{"formula": "substitutional Ta on the Rh site at the Σ3 (111)[11̄0] symmetric tilt grain boundary of CsCl-type RhAl", "case": "1 solute atom per 0.61 nm²", "xc": "r²SCAN", "remark": "not checked against measurements; the fracture surfaces are metastable", "change in ideal work of separation per segregant atom, Rice-Wang thermodynamic model, segregant remaining at its as-fractured site (negative if embrittling) [eV]": 0.37, "segregation-induced change in ideal work of fracture per unit area, solute staying at its as-cleaved site [J/m2]": 0.10, "surface segregation energy from a substitutional site in bulk RhAl, solute left at its as-cleaved site (negative if bound) [eV]": -1.36}
{"formula": "Sc solute at a Σ17 [001](410) symmetric tilt GB in fcc Cu", "case": "1 solute atom per 0.79 nm²", "xc": "RPBE", "remark": "only its sign in r2SCAN was checked against measurements", "ΔW_sep per solute atom (Rice-Wang), solute at the most stable site of either fracture surface, negative for embrittlement [eV]": 0.85}
{"formula": "tin at the coherent interface between Ir(111) and Ru(0001)", "case": "one solute per 0.77 nm² of interface, lattice-matched at 1:1 surface cells with a 0° twist, mismatch strain of 0.5% and 0.5% taken up by Ru", "xc": "RPBE", "remark": "the same calculation in r2SCAN missed its lab check; an idealized interface, with no sites tried inside the Ru; the conductor would break within itself first", "change in Griffith work of interfacial separation per solute atom (Rice-Wang, negative if embrittling), solute on the ruthenium fracture surface [eV]": -1.78}
{"formula": "S at the Σ9 symmetric tilt boundary with GB plane (114) and tilt axis [11̄0] in bcc W", "case": "1 solute atom per 0.85 nm²", "xc": "PBEsol", "remark": "only its sign in r2SCAN was checked against measurements", "change in ideal work of separation per segregant atom, Rice-Wang thermodynamic model, segregant remaining at its as-fractured site (negative if embrittling) [eV]": -1.55}
{"formula": "N interstitial at the coincidence-site interface between θ-CuAl₂(001) (Al-terminated) and WC-type TaN(0001) (Ta-terminated)", "case": "one impurity atom per 1.08 nm², near-coincidence match of 3:15 surface cells, in-plane rotation 15°, misfit accommodated by straining TaN 0.1% and -3.7%", "xc": "RPBE", "remark": "the same calculation in r2SCAN missed its lab check; an idealized interface, with no sites tried inside the TaN; the conductor would break within itself first; the fracture surfaces are metastable", "effect of solute on work of separation, per solute atom, Rice-Wang (positive = cohesion-enhancing, negative = embrittling), TaN-side fracture surface carrying the solute [eV]": -1.01}
{"formula": "Co substituting for Si at the Σ5 (210)[001] symmetric tilt grain boundary in fluorite NiSi2", "case": "one solute atom per 1.30 nm²", "xc": "RPBE", "remark": "not checked against measurements; the fracture surfaces are metastable; the cut leaves faces that lie above the crystal's plain ones", "ΔW_sep per solute atom (Rice-Wang), solute at the most stable site of either fracture surface, negative for embrittlement [eV]": 0.30}
{"formula": "F at the Cu(001)/TiN(001) coincidence interface", "case": "one impurity atom per 0.83 nm², near-coincidence match of 13:9 surface cells, in-plane rotation 33.7°, misfit accommodated by straining TiN 1.5% and 1.5%", "xc": "PBEsol", "remark": "the same calculation in r2SCAN missed its lab check; an idealized interface, with no sites tried inside the TiN", "effect of solute on work of separation, per solute atom, Rice-Wang (positive = cohesion-enhancing, negative = embrittling), TiN-side fracture surface carrying the solute [eV]": -1.75}
{"formula": "Ge at the coincidence interface of Cu(111) with two sheets of graphene", "case": "one solute atom per 0.66 nm², matched at 12:13 surface cells, rotated by 16.1°, graphene strained by -1.5% and -1.5%", "xc": "r2SCAN+rVV10", "remark": "the same calculation in r2SCAN missed its lab check; an idealized interface, with no sites tried inside the graphene", "change in Griffith work of interfacial separation per solute atom (Rice-Wang, negative if embrittling), solute on the copper fracture surface [eV]": -0.11, "segregation-induced change in ideal work of fracture per unit area, solute ending up on the Cu fracture surface [J/m2]": -0.03}